First-principles data

- SiO2(101) (α-cristobalite, single SiOH: 4.9 nm⁻²), C atom (in C8H21HfN2S; bonded to 2 H, N and C; one of 4 alike) of the adsorbed product of the step O-Hf(NEt2)3* + H2S → O-Hf(NEt2)2(SH)* + HNEt2 (earlier: Hf(NEt2)4 binds at O-H and loses NEt2 as HNEt2), adsorbate coverage of 0.61 per nm²: PBEsol ΔSCF on r2SCAN+rVV10 geometries (remark: not checked against measurements; the product may have lower forms) core-level C 1s binding-energy shift (relative to C bonded to 2 H, N and C in gaseous Hf(NEt2)4, a mean over 8 such atoms) -0.18 eV
- ZrO2(-111) (monoclinic, hydroxylated, bridging OH at 4.5 nm⁻²), C atom (bonded to 3 F and C; one of 2 alike) of intact adsorbed hexafluoroacetylacetone (enol), adsorbate coverage of 0.75 per nm²: r2SCAN ΔSCF on r2SCAN+rVV10 geometries (remark: not checked against measurements; at best metastable, as a reacted form is lower; a bond of the surface opens) ΔBE(C 1s) relative to the C bonded to 3 F and C in gaseous hfacH, average of 2 such atoms -2.07 eV, initial-state part of the C 1s shift (relative to C bonded to 3 F and C in gaseous Hhfac, a mean over 2 such atoms) -0.94 eV, final-state (screening) part of the C 1s shift (relative to C bonded to 3 F and C in gaseous Hhfac, a mean over 2 such atoms) -1.13 eV
- hydroxylated monoclinic HfO2(-111) surface (2.3 terminal OH/nm², 2.3 bridging OH/nm²), C atom (bonded to H and 2 C; one of 5 alike) of intact adsorbed benzaldehyde, adsorbate coverage of 0.76 per nm²: PBEsol ΔSCF on r2SCAN+rVV10 geometries (remark: not checked against measurements) core-level C 1s binding-energy shift (relative to C bonded to H and 2 C in gaseous benzaldehyde, a mean over 5 such atoms) -0.14 eV